ωB97M-V/SMD//B3LYP-D4 gives the third transition state in the aqueous cleavage of the Zn-O bond of Zn(OH)(H2O)2-OIn(OH)2(H2O) (a cluster model of an oxide of In, Ga, Zn or Sn, such as IGZO or ITO) by H2O2 (keeping its O-O bond) (3 further explicit waters, etchant at 1 mol/L, a path on which the metal first binds the new group; at this point: Zn-O breaks) a Zn–O(leaving group) Wiberg bond index of 0.03, a central Zn atomic charge (IAO) of 1.55 e and a q_IAO(leaving O) of -0.94 e.